With PBEsol ΔSCF on r2SCAN+rVV10 geometries, we obtain for a surface W atom (bonded to 10 W, and to F of the adsorbate; level with the adsorbate-free surface's top heavy atom; one of 4 alike) beside intact adsorbed MoF6 on bare W(110) (coverage 0.88 per nm²) (remark: its lab check passed, but had no case like this; partly dissociated, with a bond stretched by over 18%; at best metastable, as a reacted form is lower) a W 4f7/2 core-level binding energy (CLBE, Fermi-level reference, aligned to one measured peak) of 31.45 eV and a W 4f7/2 core-level shift with respect to the substrate line of 0.06 eV.